Simulation summary

We ran HSE06 on r2SCAN geometries on a Zn atom (bonded to 4 O; 3.92 Å from the defect) at an O vacancy holding one H (charge +1; as H on metal; the missing O was bonded to 1 Ga and 3 Zn; nearest metals Zn at 1.9 Å, Ga at 2.0 Å, Zn at 2.0 Å, Zn at 2.4 Å and Zn at 3.1 Å) in non-crystalline Ga-Zn oxide of metal composition Ga:Zn = 1:5 (remark: such values missed their lab check; a learned potential made the glass) and found that its zinc-67 quadrupolar coupling C_Q is 14.2 MHz.

When a Cl atom (in Cl4Nb; bonded to Nb, and to Rh of the surface; one of 3 alike) of reacted NbCl5 (split into Cl4Nb (on Rh) and Cl (on Rh)) on adsorbate-free Rh (111) facet (coverage 1.01 per nm²) is calculated with PBEsol ΔSCF on r2SCAN+rVV10 geometries (remark: not checked against measurements; other products may be lower), the ΔE_B(Cl 2p3/2) + Φ(adsorbate-free surface), relative to the average over 5 Cl bonded to Nb in gaseous NbCl5 is -2.02 eV.

We ran ωB97M-V/SMD//B3LYP-D4 on the breaking of the silicon–silicon bond in Si(OH)3-Si(SiH3)(GeH3)2 (a molecular model of SiGe) by the F⁻ ion in water (3 further explicit waters, etchant at 1 mol/L, associative path) (remark: this method missed its lab check) and found that its ΔE_el(separated reactants → reactant complex) is -60.2 kJ/mol, its electronic energy of the first saddle point (Si–F bond formation) measured from the separated reactants is -48.9 kJ/mol, its electronic energy of INT1 (adduct) relative to the isolated reactants is -61.6 kJ/mol, its electronic energy of TS2 (Si–Si bond cleavage) relative to separated reactants is -54.2 kJ/mol, its INT2 electronic energy relative to infinitely separated reactants (bond broken, new substituent on the central atom) is -85.4 kJ/mol and its ΔE(TS3, H transfer) relative to isolated reactants is -54.8 kJ/mol.

We ran r2SCAN meta-GGA on Au solute atom at a CSL interface of Mo(110) and Ru(0001) (substituting on the most compressed Mo site, one solute atom per 1.05 nm², matched at 15:16 surface cells, rotated by 24.7°, Ru strained by 3% and 0.9%) (remark: not checked against measurements; an idealized interface, with no sites tried inside the Ru) and found that its energy change on moving the solute from a substitutional site in bulk Mo to the segregation site is -0.29 eV.

When the etch step (*Si)3CH + CH3(g) → (*Si)3C• + CH4(g) (CH3• taking H) on 4H-SiC(000-1) with a monolayer of H (one on each outermost C atom) (0.98 nm² cell) is calculated with HSE06-D3(BJ)//r2SCAN+rVV10 (remark: on the hexagonally stacked one of this polytype's two terraces), the vacuum-aligned lowest unoccupied level of the product slab, free of gaseous products is -2.73 eV.

We ran r2SCAN on HSE06 geometries on substitutional platinum on the zirconium site in monoclinic zirconium(IV) oxide (charge +2, spin 1, about C1 symmetry, nucleus: O with 1 Pt at 1.96 Å and 2 Zr at 2.36 to 2.42 Å, with the most spin) (remark: a lower, rearranged state exists) and found that its ¹⁷O quadrupolar coupling constant C_Q is 9.77 MHz and its net unpaired spin inside the atomic Voronoi polyhedron is 0.592 electrons.

When an MFM capacitor at V = 0 (film: Pca21 Hf0.5Zr0.5O2 (001), both electrodes: Mo (110)) (8 cation planes thick, ordered alloy, bcc Mo strained to fit the film, abrupt single-domain model, polarization counted from cubic fluorite, with 1/2 F added for each outermost cation at its top interface, at the bottom electrode) is calculated with RPBE on r2SCAN+rVV10 geometries (remark: the same calculation in r2SCAN+rVV10 missed its lab check; includes any change in the interface's bonding), the n-type SBH difference between polarization states (away from minus toward the electrode) is 0.00 eV.

We ran rev-vdW-DF2 on an ordered monolayer of the phosphonic acid C12H27O3P (R-PO(OH)2 → RPO3H* + H*, R = dodecyl, H* on a surface anion) on bare tetragonal SrTiO3(001), TiO2-ended (2.2 molecules per nm², 2 per cell) (remark: this kind of calculation missed its lab check) and found that its d_SAM (top uncoated-surface atom to top adsorbate atom, excl. H) is 9.1 angstrom.

When vacancy-mediated migration of hafnium in tantalum disilicide (space group P6_222, No. 180) (on Ta's site, paired with a vacancy of Ta, rich limits set by the pure elements or spontaneous vacancies, ignoring other compounds) is calculated with r2SCAN meta-GGA (remark: this method missed its lab check; an upper bound; diffusion in real samples may be far faster), the Ta-rich activation energy for diffusion via equilibrium vacancies is 9.10 eV and the Si-rich activation energy for diffusion via equilibrium vacancies is 7.72 eV.

When Co (space group Fm-3m) (in shear on (111) along [-1-12], other stresses relaxed) is calculated with DFT (PBEsol) (remark: not checked against measurements; approximate; only a few wavevectors were tested), the soft-phonon-limited theoretical strength (true stress) is 15.1 GPa and the shear strain (engineering) at the first loss of stability is 15.1 %.

We ran r2SCAN meta-GGA on α-Ga2O3 (R-3c) containing 2.6×10²¹ cm⁻³ substitutional Al on Ga sites (6.25% site fraction) (periodic array of neutral dopants, at the undoped r2SCAN lattice, no spin-orbit coupling) (remark: not checked against measurements) and found that its calculated host E_g without dopants is 3.513 eV and its energy separation of filled and empty bands in the doped crystal at the calculated k-points is 3.577 eV.

When substitutional calcium on the zirconium site in hafnium zirconate (space group Cmmm, No. 65) is calculated with r2SCAN with HSE06 band edges + a polaron self-interaction correction (remark: such peaks were too low in GaN), the vertical emission energy for radiative electron capture by the -1 state is 3.16 eV.

When Sn_Zn near the a-Al2O3/a-InGaZn4O7 interface (2.7 Å into the amorphous InGaZn4O7 from interface 2, at a site bonded to 4 O) is calculated with HSE06 hybrid DFT (remark: one site in one model; one charge is only metastable; the glass itself may hold the carrier; this method missed its lab check), the (+2/+1) charge transition level above the a-InGaZn4O7 VBM is 3.13 eV, the E_c − E(+2/+1), amorphous InGaZn4O7 is -0.66 eV, the (+2/+1) charge transition level above the a-Al2O3 VBM is 3.31 eV and the E_c − E(+2/+1), amorphous Al2O3 is 2.13 eV.

We ran r2SCAN on HSE06 geometries on substitutional arsenic on the germanium site in argutite (germanium(IV) oxide) (charge 0, spin 1/2, about D2h symmetry, nucleus: O with 3 Ge at 1.87 to 1.91 Å, 4.42 Å from the atom with the most spin, mean of 8 alike) (remark: this charge is never the stable one; in a test radical the isotropic part was over 25% off the all-electron value) and found that its isotropic hyperfine parameter a for ¹⁷O is -10.0 MHz and its anisotropic ¹⁷O hyperfine coupling constant b (A∥ = a + 2b) is -0.89 MHz.

When an H atom (of a hydroxyl; nearest O at 0.979 and 1.85 Å; its O has In at 2.17 Å (which has 5 O), In at 2.19 Å (6 O)) at an O vacancy holding two H (charge +2; as one H on metal and a hydroxyl; the missing O was bonded to 2 Ga; nearest metals Ga at 1.8 Å, Ga at 2.0 Å, Ga at 2.7 Å, In at 3.3 Å and In at 3.5 Å) in non-crystalline In-Ga oxide of metal composition In:Ga = 1:2 is calculated with r2SCAN meta-GGA (remark: such values missed their lab check, which had only other elements; a learned potential made the glass), the quadrupolar coupling C_Q(²H) is 0.250 MHz and the EFG asymmetry parameter η is 0.06.

When the reaction SnH3* + H* → SnH2* + H2(g) (elimination from an adsorbed fragment; the group's H leaves with the other site's H) at two bonded surface atoms (Ge-SnH3 and Ge-H) on otherwise hydrogen-terminated Si(110) surface (1.25 nm² cell) is calculated with HSE06-D3(BJ)//r2SCAN+rVV10 with a CCSD(T) cluster correction (remark: not checked against measurements; the path's product lies well above the lowest), the energy of reaction including desorption of the gaseous product is 1.60 eV, the energy of reaction to the adsorbed products, without desorption is 1.50 eV and the energy change on desorption of the product molecule (adsorbed → gas) is 0.09 eV.